Calculations on Hg-substituted InP (F-43m, 1.56% Hg occupancy on the In site, 3.1×10²⁰ cm⁻³) (neutral dopants in a periodic supercell, lattice constants fixed at the undoped r2SCAN+rVV10 values, without SOC) with r²SCAN (remark: not checked against measurements) yield a Fermi-surface band velocity as a fraction of the undoped band's, corrected for folding by the dopant superlattice of 0.94, a Bloch spectral weight of the unfolded band at the Fermi level EF of 84 %, a mercury admixture in the band at the Fermi energy of 3.9 % and a wavefunction weight of the undoped band on the replaced atom at kF of 0.4 %.
Calculations on P-4m2 InAlP2 doped with 1.4×10²¹ cm⁻³ Cd (12.5% of the Al sites) (ordered alloy, neutral dopants in a periodic supercell, undoped r2SCAN lattice parameters, without SOC) with LAK on r2SCAN geometries (remark: not checked against measurements; the band is ill-defined at some k-points; the mass is rough, as the band is strongly mixed) yield a Fermi-surface band velocity as a fraction of the undoped band's, corrected for folding by the dopant superlattice of 1.02.
With HSE06 on r2SCAN geometries, we obtain for F-doped α-Ga2O3 (R-3c) with 4.17% of the O sites substituted (2.6×10²¹ cm⁻³) (periodic dopants in the neutral charge state, lattice vectors of the r2SCAN-relaxed undoped host, spin-orbit effects omitted) (remark: not checked against measurements) a Fermi-surface band velocity as a fraction of the undoped band's, corrected for folding by the dopant superlattice of 1.04, a Bloch spectral weight of the unfolded band at the Fermi level EF of 97 %, a fluorine admixture in the band at the Fermi energy of 1.5 % and a wavefunction weight of the undoped band on the replaced atom at kF of 2.0 %.
With TASK on r2SCAN geometries, we obtain for substitutionally Ga-doped MgZnO2 (Pmc21, 6.25% of Zn sites, 1.3×10²¹ cm⁻³) (ordered alloy, neutral dopants in a periodic supercell, undoped r2SCAN lattice parameters, without SOC) (remark: not checked against measurements) a Fermi-surface band velocity as a fraction of the undoped band's, corrected for folding by the dopant superlattice of 1.01, a Bloch spectral weight of the unfolded band at the Fermi level EF of 97 %, a gallium admixture in the band at the Fermi energy of 5.0 % and a wavefunction weight of the undoped band on the replaced atom at kF of 2.1 %.
With LAK on r2SCAN+rVV10 geometries, we obtain for Mn-doped 2H-WSe2 (P63/mmc) with 4.17% of W sites substituted (6.7×10²⁰ cm⁻³) (3D bulk layered phase, charge-neutral ordered dopants, undoped r2SCAN+rVV10 cell, mm2 dopant site, no spin-orbit) (remark: not checked against measurements; another form is close in energy, and other methods may prefer it) a CB velocity ratio (doped/undoped, corrected for zone folding, at the EF expected for 1 e⁻ per dopant) of 0.99, a conduction-band spectral weight after unfolding, at the energy one electron per impurity atom would reach of 83 %, a Mn-projected weight of the conduction band at the EF expected for one electron per dopant of 2.6 % and a wavefunction weight of the undoped conduction band on the replaced atom, at the nominal Fermi level for one electron per impurity atom of 3.2 %.
Calculations on rutile GeO2 (P42/mnm) with Hf on 6.25% of the Ge sites (2.2×10²¹ cm⁻³) (periodic array of neutral dopants, at the undoped r2SCAN lattice, no spin-orbit coupling) with HSE06 on r2SCAN geometries (remark: not checked against measurements) yield a CB velocity ratio (doped/undoped, corrected for zone folding, at the EF expected for 1 e⁻ per dopant) of 0.97, a conduction-band spectral weight after unfolding, at the energy one electron per impurity atom would reach of 90 %, a Hf-projected weight of the conduction band at the EF expected for one electron per dopant of 1.4 % and a wavefunction weight of the undoped conduction band on the replaced atom, at the nominal Fermi level for one electron per impurity atom of 3.4 %.
With TASK on r2SCAN geometries, we obtain for anatase TiO2 (I41/amd) with Sn on 3.12% of the Ti sites (9.1×10²⁰ cm⁻³) (periodic array of neutral dopants, at the undoped r2SCAN lattice, no spin-orbit coupling) (remark: not checked against measurements) a CB velocity ratio (doped/undoped, corrected for zone folding, at the EF expected for 1 e⁻ per dopant) of 0.98, a conduction-band spectral weight after unfolding, at the energy one electron per impurity atom would reach of 90 %, a Sn-projected weight of the conduction band at the EF expected for one electron per dopant of 0.0 % and a wavefunction weight of the undoped conduction band on the replaced atom, at the nominal Fermi level for one electron per impurity atom of 3.0 %.
With r²SCAN, we obtain for In2O3 (Ia-3) with Sc on 1.56% of the In sites (4.8×10²⁰ cm⁻³) (periodic array of neutral dopants, site beside 6 O, at the undoped r2SCAN lattice, site symmetry 2, no spin-orbit coupling) (remark: not checked against measurements; another form is close in energy, and other methods may prefer it) a CB velocity ratio (doped/undoped, corrected for zone folding, at the EF expected for 1 e⁻ per dopant) of 0.99, a conduction-band spectral weight after unfolding, at the energy one electron per impurity atom would reach of 99 %, a Sc-projected weight of the conduction band at the EF expected for one electron per dopant of 0.2 % and a wavefunction weight of the undoped conduction band on the replaced atom, at the nominal Fermi level for one electron per impurity atom of 0.9 %.